Calculations on HCl on Rh(111) with 7.0 preadsorbed Cl atoms per nm² (1.01 nm² of surface per periodic cell) with rev-vdW-DF2 (remark: this method missed its lab check on clean surfaces; it binds differently on the clean surface) yield an adsorption energy difference from the bare surface (positive if weaker) of 0.09 eV.